- Pb2Hg3S4Se (space group No. 160), on the lattice of Pb2Cd3S4Se: TM (remark: doubtful: the gap is so narrow that the bands may be crossed or inverted) computed energy gap 0.03 eV
- Ca2H3Br (space group No. 164), +1.6% uniaxial strain along [0001], other dimensions held: HLE17 computed energy gap 2.67 eV
- BaAl2ZrO6 (space group No. 123): HSE06 computed energy gap 2.99 eV
- C26H16O2 (space group No. 14), +3% biaxial strain in the (010) plane: HSE06+D3(BJ) computed energy gap 2.64 eV